Computed values

the reaction RuF5* → RuF4* + F* on Ru/Si-terminated CsCl-type RuSi(110) precovered with 14.4 Si per nm² (0.97 nm² cell) was studied in RPBE//rev-vdW-DF2 (remark: an adsorbed state may be short-lived; it may split as it lands; no saddle was found on the path; further bonds break past the saddle), where its barrier along the proposed path, relative to the adsorbed reactant equals 0.00 eV.
the reaction Al(Me-amd)Cl2* → Al(Me-amd)Cl* + Cl* on Al/Cu-terminated θ-CuAl2(101) (Me-amd: N,N'-dimethylacetamidinate) was studied in rev-vdW-DF2 (remark: this method missed its lab check; an earlier saddle may be higher; no saddle was found on the path), where its barrier along the proposed path, relative to the adsorbed reactant equals 0.08 eV and its highest energy on the proposed pathway, relative to the vapour-phase reactant equals -1.45 eV.
the dissociation of adsorbed Ni(PF3)4 into adsorbed Ni(PF3)3 and PF3 on the Al/Ni-terminated NiAl(110) surface bearing 4.9 C2H5 per nm² (supercell area of 1.64 nm²) was studied in RPBE//rev-vdW-DF2 (remark: no saddle was found on the path; the reactant is unbound in this method, so this means little), where its barrier along the proposed path, relative to the adsorbed reactant equals 1.52 eV.
Within rev-vdW-DF2, RhCl(CO)2(a) → Rh(CO)2(a) + Cl(a) on the Rh(211) surface with a preadsorbed chlorine density of 5.6 atoms/nm² (supercell area of 1.07 nm²) (remark: this method missed its lab check on clean surfaces' barriers; the layer rearranges into a higher form than its reference, and a lower one may exist; no saddle, and the path may rise further) is found to have a barrier along the proposed path, relative to the adsorbed reactant of 0.29 eV.
the reaction SiH3I* → SiH2I* + H* on Si-terminated Mo5Si3(110) was studied in optB88-vdW//rev-vdW-DF2 (remark: the same calculation in rev-vdW-DF2 missed its lab check; it probably has a faster way to split; no saddle, as the path falls straight to the products), where its barrier along the proposed path, relative to the adsorbed reactant equals 0.12 eV and its highest energy on the proposed pathway, relative to the vapour-phase reactant equals -1.18 eV.
the reaction Ti(N(CH3)2)3(Cp)* → Ti(CH3NCH2)(N(CH3)2)2(Cp)* + H* on Si-terminated C54-TiSi2(111) precovered with 13.2 H per nm² (supercell area of 1.82 nm²) was studied in r2SCAN+rVV10//rev-vdW-DF2 (remark: the same calculation in rev-vdW-DF2 missed its lab check on clean surfaces' barriers; the surface itself rearranges; the layer rearranges into a lower form than its reference; the layer has a lower arrangement that the search missed; counts from the reactant's rearranged layer; the top may be too high, as its layer is in a higher form than the reactant's; the search may have missed a lower arrangement of the layer; may include a further rebuilding of the surface; no saddle, and the path may rise further), where its barrier along the proposed path, relative to the adsorbed reactant equals 1.13 eV.
the surface reaction IrCl3* → IrCl2* + Cl* over IrSi(011), Si-terminated, axes b < a < c, with a preadsorbed H density of 12.7 per nm² (supercell area of 1.57 nm²) was studied in optB88-vdW//rev-vdW-DF2 (remark: the same calculation in rev-vdW-DF2 missed its lab check on clean surfaces' barriers; it may split as it lands; the barrier may be too high, as the path starts above the reactants' lowest state; no saddle, and the path may rise further), where its barrier along the proposed path, relative to the adsorbed reactant equals 0.98 eV.
Within optB88-vdW//rev-vdW-DF2, the reaction Al(CH3CH(CH2)CH3)2(iPr-amd)* → Al(CH3CH(CH2)CH3)2* + iPr-amd* on Al/Cu-terminated η2-CuAl(001) (axes b < c < a) (iPr-amd: N,N'-diisopropylacetamidinate) (remark: the same calculation in rev-vdW-DF2 missed its lab check; no saddle, as the path falls straight to the products) is found to have a barrier along the proposed path, relative to the adsorbed reactant of 0.01 eV and a highest energy on the proposed pathway, relative to the vapour-phase reactant of -1.65 eV.
the Hf(NH3)Cl4* fragmentation step giving HfCl4* + NH3* on a HfN(100) slab with an Hf/N mixed termination was studied in RPBE//rev-vdW-DF2 (remark: no saddle was found on the path), where its barrier along the proposed path, relative to the adsorbed reactant equals 0.78 eV.
SiH2Cl2(a) → SiHCl2(a) + H(a) on Si-terminated TaSi2(10-12) predosed to a coverage of 7.9 Br atoms/nm² (supercell area of 1.53 nm²) was studied in r2SCAN+rVV10//rev-vdW-DF2 (remark: the same calculation in rev-vdW-DF2 missed its lab check on clean surfaces' barriers; the surface itself rearranges; an adsorbed state may be short-lived; it may split as it lands; the layer has a lower arrangement that the search missed; the layer rearranges into a higher form than its reference, and a lower one may exist; may include a further rebuilding of the surface; the barrier may be far too high, as the top wasn't joined to the reactant; no saddle, as the path falls straight to the products), where its barrier along the proposed path, relative to the adsorbed reactant equals 1.60 eV.
Within r2SCAN+rVV10//rev-vdW-DF2, the decomposition of chemisorbed or physisorbed SiClF2 to surface-bound SiClF and F on Si/Ti-terminated Ti5Si3(0001) (remark: the same calculation in rev-vdW-DF2 missed its lab check; run without spin, with rev-vdW-DF2's change with spin added; the program warned about an electronic state; no saddle was found on the path) is found to have a barrier along the proposed path, relative to the adsorbed reactant of 0.63 eV.
Within optB88-vdW//rev-vdW-DF2, the reaction Si3H8* → SiH3SiH2* + SiH3* on Si-terminated MnP-type RhSi(011) (axes b < a < c) precovered with 4.4 CH2CHCH2 per nm² (1.58 nm² cell) (remark: the same calculation in rev-vdW-DF2 missed its lab check on clean surfaces' barriers; no saddle, and the path may rise further) is found to have a barrier along the proposed path, relative to the adsorbed reactant of 2.80 eV and a highest energy on the proposed pathway, relative to the vapour-phase reactant of 2.19 eV.
Within rev-vdW-DF2, the reaction AlH3(N(CH3)3)* → AlH3* + N(CH3)3* on Al/Co-terminated CoAl(110) precovered with 6.6 Cl per nm² (supercell area of 0.91 nm²) (remark: this method missed its lab check on clean surfaces' barriers; the layer rearranges into a higher form than its reference, and a lower one may exist; no saddle was found on the path) is found to have a barrier along the proposed path, relative to the adsorbed reactant of 0.97 eV.
Within optB88-vdW//rev-vdW-DF2, dissociation of adsorbed Ru(dmbd)(CO)3 into adsorbed Ru(CO)3 and adsorbed dmbd on Ru(10-15) carrying 5.9 preadsorbed CO per nm² (1.69 nm² cell, dmbd: 2,3-dimethylbutadiene) (remark: the same calculation in rev-vdW-DF2 missed its lab check on clean surfaces' barriers; no saddle was found on the path) is found to have a barrier along the proposed path, relative to the adsorbed reactant of 1.05 eV.
Within rev-vdW-DF2, WF6(ads) → WF5(ads) + F(ads) on tetragonal WSi2(112) (Si termination, F precoverage 14.5 nm⁻²) (supercell area of 1.24 nm²) (remark: this method missed its lab check on clean surfaces' barriers; the surface itself rearranges; the layer rearranges into a lower form than its reference; the barrier may be too high, as the path starts above the reactants' lowest state; counts from the reactant's rearranged layer; the top may be too high, as its layer is in a higher form than the reactant's; may include a further rebuilding of the surface; no saddle, and the path may rise further) is found to have a barrier along the proposed path, relative to the adsorbed reactant of 1.33 eV.
SiH4(a) → SiH3(a) + H(a) on Si-terminated CoSi2(111) predosed to a coverage of 5.4 Co atoms/nm² (supercell area of 1.12 nm²) was studied in rev-vdW-DF2 (remark: this method missed its lab check on clean surfaces' barriers; an adsorbed state may be short-lived; it may split as it lands; no saddle was found on the path), where its barrier along the proposed path, relative to the adsorbed reactant equals 0.05 eV.
Si3H8* → SiH3SiH2SiH2* + H* on CoSi(100) (Co/Si-terminated) with 1.3 nm⁻² of preadsorbed N,N'-diisopropylacetamidinate (1.56 nm² cell, iPr-amd: N,N'-diisopropylacetamidinate) was studied in optB88-vdW//rev-vdW-DF2 (remark: the same calculation in rev-vdW-DF2 missed its lab check on clean surfaces' barriers; an adsorbate has partly split; an adsorbed state may be short-lived; it may split as it lands; no saddle, as the path falls straight to the products), where its barrier along the proposed path, relative to the adsorbed reactant equals 0.23 eV.
the reaction IrF* → Ir* + F* on Al/Ir-terminated IrAl(110) precovered with 15.6 Al per nm² (1.02 nm² cell) was studied in RPBE//rev-vdW-DF2 (remark: no saddle, as the path falls straight to the products), where its barrier along the proposed path, relative to the adsorbed reactant equals 0.43 eV.
the reaction MoCp2Cl2* → MoCp2Cl* + Cl* on Mo(110) precovered with 6.8 Cl per nm² (1.75 nm² cell) was studied in rev-vdW-DF2 (remark: this method missed its lab check on clean surfaces' barriers; an adsorbed state may be short-lived; no saddle, as the path falls straight to the products), where its barrier along the proposed path, relative to the adsorbed reactant equals 0.24 eV.
Within r2SCAN+rVV10//rev-vdW-DF2, the reaction Pt(CH2CHCH2)2* → Pt(CH2CHCH2)* + CH2CHCH2* on Si-terminated PtSi(011) (axes b < a < c) precovered with 3.8 CH2CHCH2 per nm² (supercell area of 1.58 nm²) (remark: the same calculation in rev-vdW-DF2 missed its lab check on clean surfaces' barriers; the layer rearranges into a higher form than its reference, and a lower one may exist; no saddle, and the path may rise further) is found to have a barrier along the proposed path, relative to the adsorbed reactant of 0.52 eV.
the MoSi2(110) surface step SiI2N(CH3)2(a) → SiIN(CH3)2(a) + I(a) (tetragonal phase, Mo/Si-terminated) was studied in RPBE//rev-vdW-DF2 (remark: an adsorbate has partly split; no saddle was found on the path; the top lies below the separated reactants or products), where its barrier along the proposed path, relative to the adsorbed reactant equals 0.01 eV.
SiH4* → SiH3* + H* on NiSi(111) (Ni/Si-terminated) with 1.3 nm⁻² of preadsorbed N,N'-diisopropylacetamidinate (1.54 nm² cell, iPr-amd: N,N'-diisopropylacetamidinate) was studied in optB88-vdW//rev-vdW-DF2 (remark: the same calculation in rev-vdW-DF2 missed its lab check on clean surfaces' barriers; an adsorbed state may be short-lived; no saddle was found on the path), where its barrier along the proposed path, relative to the adsorbed reactant equals 0.36 eV.
the reaction AlH2(dmap)* → AlH(dmap)* + H* on Ni(111) (dmap: 1-dimethylamino-2-propoxide) was studied in rev-vdW-DF2 (remark: this method missed its lab check; no saddle, as the path falls straight to the products; further bonds break past the saddle; the top lies below the separated reactants or products), where its barrier along the proposed path, relative to the adsorbed reactant equals -0.07 eV and its highest energy on the proposed pathway, relative to the vapour-phase reactant equals -2.46 eV.
Within rev-vdW-DF2, the reaction Al(C2H5)3* → Al(C2H5)2* + C2H5* on Al-terminated RuAl(100) precovered with 2.5 (EtCp) per nm² (1.61 nm² cell) (remark: this method missed its lab check on clean surfaces' barriers; the barrier may be far too high, as the path may not begin at the reactant's lowest pose; the layer rearranges into a higher form than its reference, and a lower one may exist; the search may have missed a lower arrangement of the layer; no saddle, and the path may rise further) is found to have a barrier along the proposed path, relative to the adsorbed reactant of 0.99 eV.
the reaction NiCp(NO)* → Ni(cyclo[CCHCHCHCH])(NO)* + H* on Ni-terminated δ-Ni2Si(100) (axes b < a < c) precovered with 3.8 Cl per nm² (supercell area of 1.05 nm²) was studied in RPBE//rev-vdW-DF2 (remark: the layer rearranges into a higher form than its reference, and a lower one may exist; an adsorbate's ring lies on the surface, and has nearly left its metal; no saddle was found on the path), where its barrier along the proposed path, relative to the adsorbed reactant equals 1.60 eV.
Within r2SCAN+rVV10//rev-vdW-DF2, the reaction BHF2* → BF2* + H* on Pt(111) (remark: the same calculation in rev-vdW-DF2 missed its lab check; no saddle was found on the path; the top lies below the separated reactants or products) is found to have a barrier along the proposed path, relative to the adsorbed reactant of -0.07 eV and a highest energy on the proposed pathway, relative to the vapour-phase reactant of -0.22 eV.